At the MACE-MPA-0 (machine-learned potential) level, a neutral barium vacancy defect (3-fold site) in triclinic Ba₉In₄N (P-1) (28-atom supercell, referenced to the pure elements) shows a formation energy of 1.17 eV.

At the DFT-LDA level, orthorhombic ReFeP(010) (Pnma) (5.6 Å thick layer) shows a work function of 4.94 eV.

At the PBEsol+DMFT level, aluminum replacing manganese in rhombohedral Ge₂MnSe₄ (R-3m) (1 in every 4 substituted) shows a largest long-lived d-shell local moment in the paramagnetic state of 3.800 μ_B and an instantaneous d-shell moment (maximum over sites) of 3.940 μ_B.

At the SOGGA level, a (110) slab of YAlSi (thickness ≈ 7 Å, indices referred to the ordered cell, In substituted for the outermost Al) shows a work function of 3.96 eV.

According to hybrid DFT (HSE06), tetragonal FrAuI₂Cl(100) (I4/mmm) (16.2 Å thick layer) has an electron affinity (EA) of 4.76 eV.

At the rVV10 level, TaW2MoSe8 (P-6m2) shows a near-Fermi-level density of states (DOS, window half-width ≈ 0.4 eV) of 0.236 states/eV per atom.

At the hybrid DFT (HSE06) level, tetragonal Pb₅MgTeSe₃S₂ (I4mm) (remark: doubtful: the cell and its end members may not have kept one structure) shows an enthalpy of mixing ΔH_mix from the P4/mmm end members Pb₅MgSe₃S₃ and Pb₅MgTe₃Se₃ of 10.43 meV per atom.

According to DFT (PBEsol), cubic YAuAgAl (F-43m) has a formation energy from the elements of -0.57 eV/atom.

At the DFT (r2SCAN) level, Zn substituting for Al (site 1 of 4) in Co5Cu2Al7 (P4/mmm) (7.14% Zn) shows a near-Fermi-level density of states (DOS, window half-width ≈ 0.4 eV) of 0.363 states/eV per atom.

According to SevenNet-0 (machine-learned potential), Cd8S2O3SeTe2 (Pmm2) (remark: doubtful: it relaxed to a cell whose proportions differ from the given one's by over 8%) has a Debye temperature from elastic wave velocities of 150.7 K.

At the hybrid DFT (HSE06) level, a neutral Sb-on-Ga antisite (site 5 of 5) in InGa5AsSb5 (P3m1) (36-atom cell, from the pure elements) (remark: doubtful: it includes the strain energy of another functional's geometry) shows a formation energy of 2.12 eV.

At the DFT (r2SCAN) level, Bi substituting for P in chalcopyrite ZnSnP2 (I-42d) (25% Bi) shows a calculated widest band gap in the vicinity of the Fermi level of 0.406 eV and a calculated electronic gap between occupied and empty levels of 0.406 eV. In experiments on undoped ZnSnP2 (I-42d), the band gap is 1.45 eV (298 K).

At the DFT-LDA level, tetragonal TaW₄(100) (I4/m) (10.7 Å thick layer) shows a work function of 4.21 eV.

At the PET-OMat-S (machine-learned potential) level, monoclinic Sn₃Ge₃Si₅C (Cm) shows an incompressibility of 67 GPa.

At the optB88-vdW level, tetragonal VFe₄Pt₅(110) (P4/mmm) (7.6 Å thick layer) (remark: doubtful: it includes the strain energy of another functional's geometry) shows a surface energy σ of 2.62 J/m^2.

At the rev-vdW-DF2 level, monoclinic Pb₃SnS₄ (P2₁/m) shows a calculated widest band gap in the vicinity of the Fermi level of 0.298 eV and a calculated electronic gap between occupied and empty levels of 0.298 eV.

At the HSEsol level, the (001) surface of celestine (SrSO4) (Pnma) (3.4 Å film) shows a calculated smallest valence-to-conduction band gap at the same k-point of 6.113 eV.

According to hybrid DFT (HSE06), a neutral oxygen vacancy defect in cubic La₃ZrO (Pm-3m) (40 atoms per supercell) has a near-Fermi-level density of states (DOS, window half-width ≈ 0.4 eV) of 0.880 states/eV per atom.

According to DFT (r2SCAN), Mg substituting for In in Y5Ag2In (I4/mcm) (1 in 4) has a substitution energy of 1.50 eV.

According to DFT (PBEsol), trigonal RbCrVCl₆ (P312) has a formation energy from the elements of -1.40 eV/atom.

At the DFT (r2SCAN) level, bismuth replacing molybdenum in Cr3Si-type Mo₃Al (4.17% Bi-doped) shows a lattice parameter a of 4.983 Å, a doped-site bond distance d_avg, averaged over the 14 nearest neighbours of 2.962 Å and a per-atom volume change ΔV/V0 of 2.211 %.

According to DFT (PBEsol), CaCu3Si3GeO12 (R-3) has an incompressibility of 250 GPa.

At the DFT (PBEsol) level, orthorhombic AuSnSb₂ (Cmmm) shows a calculated band-gap energy of 0.00 eV.

According to DFT (r2SCAN), a neutral calcium antisite on the rhodium site in tetragonal Ca₂RhN₂ (I4/mmm) (25-atom supercell, referenced to the pure elements) has a formation energy of 0.18 eV.